clean m-HfO2(001), F atom (bonded to Hf of the surface) of reacted F2 (split into 2 × F (on Hf)), adsorbed at a surface density of 0.95 × 10¹⁴ per cm² by r2SCAN ΔSCF on r2SCAN+rVV10 geometries (remark: not checked against measurements; the surface is metastable, as it has a lower form; other products may be lower) => F 1s core-level shift with respect to F bound to another F in gaseous F2 -6.82 eV, initial-state part of the F 1s XPS chemical shift relative to fluorine bonded to one neighboring fluorine in F2 vapor -3.90 eV, final-state relaxation contribution to the F 1s chemical shift referenced to F bonded to F in the free F2 molecule -2.92 eV
rutile titanium(IV) oxide (P42/mnm), defect pair of F replacing O and Al replacing Ti, charge 0, atom: F with 1 Al at 1.91 Å, 2 Ti at 2.16 to 2.18 Å and 1 O at 2.47 Å, part of the defect by r2SCAN ΔSCF (remark: such values missed their lab check, which had only other elements) => F 1s XPS chemical shift vs. F on the O site (q = +1) 0.25 eV, initial-state F 1s binding-energy shift with respect to the F_O defect with charge +1 0.01 eV, final-state screening term in ΔEB(F 1s) relative to F_O(q = +1) 0.24 eV